At the r2SCAN+rVV10 level, a 2-atom Al cluster on Si(100)-(2×1):H with one H on each dimer atom (most stable isomer identified, with any surface reaction) (remark: this method missed its lab check; it reacts with the surface, and a lower structure may well be missing) shows an energy per atom to break the cluster up completely into isolated adatoms on the surface of 0.81 eV, an E_form per atom (vs. bulk metal) of 1.69 eV and a binding energy per atom relative to free atoms (positive = bound) of 2.05 eV.
At the harmonic transition-state theory on RPBE//rev-vdW-DF2 level, Ti(NH3)Br3(ads) → Ti(NH3)Br2(ads) + Br(ads) on TiN(100) with mixed N/Ti termination shows a 200 °C forward rate constant, log10(k/s⁻¹) of 6.9, a 300 °C forward rate constant, log10(k/s⁻¹) of 8.0, a 400 °C forward rate constant, log10(k/s⁻¹) of 8.8 and a log10(k_rev/s⁻¹) at 300 °C, per site at unit coverages of 9.9.
According to r²SCAN, V_O in an Mo(110)/a-Al2O3/Mo(110) stack with 6.2 extra O atoms per nm² (3-fold Al-coordinated site in a-Al2O3, 5.9 Å from the electrode's outermost plane at interface 2, 8.9×10¹³ cm⁻²) (remark: one site in one model; not checked against measurements) has a ΔEf at the gate-electrode Fermi level, O2 molecules as reference of 6.72 eV, an energy to transfer this site's O into an inner interstitial site of the electrode (negative if energetically favourable) of 5.58 eV and an energy to move O from this site to the nearer interface (negative if favorable) of 2.61 eV.
According to LAK with a full core hole on r2SCAN geometries, an O atom (neighbours In at 1.99 Å (which has 4 O), In at 2.05 Å (5 O), In at 2.13 Å (6 O); 2.01 Å from the defect) at an O vacancy (charge +2; the missing O was bonded to 3 In; nearest metals In at 2.2 Å, In at 2.3 Å, In at 2.3 Å, In at 3.6 Å and In at 3.6 Å) in a-In-Ga-O (cation ratio In:Ga = 3:1) (broadening width 1 eV, energies corrected to reproduce the experimental peak in ZnO) (remark: not checked against measurements; a learned potential made the glass) has an oxygen K-edge photoabsorption cross section at peak 1 of 4 of 0.88 Mb, an oxygen K-edge photoabsorption cross section at peak 2 of 4 of 0.55 Mb, an O K-edge XAS peak height (absolute cross section, 3rd of 4 peaks) of 0.53 Mb and a σ_peak (O K-edge, peak 4 of 4) of 0.50 Mb.
At the LAK on r2SCAN geometries level, a Ga atom (neighbours O at 1.80, 1.87, 1.88 and 2.01 Å; nearest metal Ga at 3.13 Å; 3.59 Å from the defect) at an O vacancy (charge +1; the missing O was bonded to 3 Ga; nearest metals Ga at 1.8 Å, Ga at 2.0 Å, Ga at 2.2 Å, Zn at 2.9 Å and Ga at 2.9 Å) in a-In–Ga–Zn–O with cation ratio In:Ga:Zn = 1:4:1 (remark: not checked against measurements; a learned potential made the glass; it may ionize in a larger cell; the isotropic part lacks core polarization; this form is never the stable one in HSE06) shows an isotropic hyperfine coupling a_iso of gallium-69 of 102 MHz, a smallest-magnitude principal component of the ⁶⁹Ga HFC tensor of 100 MHz, an intermediate-magnitude principal component of the gallium-69 hyperfine interaction of 100 MHz and a ⁶⁹Ga HFC tensor principal value of greatest magnitude of 106 MHz.
At the HSE06 on r2SCAN geometries level, a Ga atom (bonded to 4 O; 3.67 Å from the defect) at an O vacancy holding one H (charge -1; as H on metal; the missing O was bonded to 1 In and 2 Ga; nearest metals Ga at 1.9 Å, In at 2.0 Å, Ga at 2.4 Å, Ga at 3.4 Å and Ga at 3.6 Å) in a-In-Ga-O (cation ratio In:Ga = 1:5) (remark: such values missed their lab check; a learned potential made the glass; metals trap two of the electrons, and in HSE06 such forms are almost never as stable as charge +1) shows a ⁷¹Ga NMR quadrupolar coupling parameter C_Q of -15.8 MHz.
According to optB88-vdW//rev-vdW-DF2, Al(N(CH3)2)Cl2/RhAl(110) (Al/Rh-terminated) (remark: the same calculation in rev-vdW-DF2 missed its lab check) has an adsorption energy (negative values indicate binding) of -2.42 eV and a formation energy (reference states: Al(s), CH4(g), NH3(g), HCl(g), H2(g)) of -3.26 eV.
At the r²SCAN level, a zirconium atom occupying a hafnium lattice site neighboring a vacant oxygen site (ZrHf–VO) in m-hafnium oxide (4-coordinate O site, mean O–Hf bond length 2.20 Å, spin-only moments 0 μB (charge 0) and 1 μB (charge -1)) (remark: such energies were too low in their lab check) shows an optical ionization energy (vertical) for electron detrapping from charge -1 of 1.02 eV.
According to r2SCAN+rVV10 on rev-vdW-DF2 geometries, an ordered monolayer of the carboxylic acid C5H10O2 (R-COOH → RCOO* + ½ H2, R = butyl) on clean Cu(100) single-crystal surface (remark: this kind of calculation missed its lab check) has a SAM packing density with the lowest energy per adsorbate (3.94 vs 4.51 vs 5.26) of 3.94 molecules/nm².
According to r²SCAN, ruthenium diffusion by exchange with a vacancy in cobalt disilicide (CoSi2) (Fm-3m, no. 225) (Co-site substitutional–vacancy pair, vacancy also on the Co site) (remark: not checked against measurements) has a solute–vacancy binding enthalpy at 0 K (positive when the pair is bound) of 0.18 eV.
According to HSE06, interstitial H near the interface of amorphous SiO2 on amorphous InGaZnO4 (model 2) (3.5 Å into the amorphous InGaZnO4 from interface 2, bonded to 1 O at charge +1, bonded to 1 Ga + 1 In at charge -1) (remark: one site in one model; a metastable level; the glass itself may hold the carrier; not converged with the cell's size; a charge may be bound only by the small cell; this method missed its lab check) has a Franck–Condon (vertical) transition level from charge 0 to -1, above Ev of a-InGaZnO4 of 1.99 eV, a reorganization energy in the final charge state, q = 0 → -1 of 1.28 eV, a Franck–Condon (vertical) transition level from charge -1 to 0, above Ev of a-InGaZnO4 of 0.11 eV, a reorganization energy in the final charge state, q = -1 → 0 of 0.61 eV and a configuration-coordinate difference ΔQ between the 0 and -1 charge states of 4.8 amu^½ Å.
At the r2SCAN+rVV10 level, the reaction Al-N + H2O → Al-OH + H-N of one molecule with one Al-N bond in Al3O3N (amorphous) (at one 1.82 Å bond picked as typical, with the attacked Al bonded to 2 O and 2 N, and the leaving N to 4 Al at angles of 106°, 115° and 127° to the bond, at the transition state) (remark: a learned potential made the glass; other bonds change too; the attacked bond doesn't fully break) shows an attacked-Al Bader charge of 2.44 e, a QTAIM charge of the leaving N atom of -2.26 e, a net Bader charge on the reacting molecule's O of -1.46 e and a q_Bader(transferred H) of 0.55 e.